Calculated properties

α-cristobalite SiO2(101) with 4.9 single silanols per nm², band of the antisymmetric N-C stretch of CH2 bonded to C and N (mixed with the rock of CH3 bonded to C; one mode per cell) at the reacting site after the step O-H* + SiMe3(NEt2) → O-SiMe2(NEt2)* + CH4, 1.6 nm² cell / r2SCAN+rVV10 (remark: the product may have lower forms) / avg. bond length (stretching bonds): 1.481 Å / Cartesian force constant of the bonded pair projected onto the bond axis: 16.3 eV/Å² / proportion of the band due to the named motion: 49 %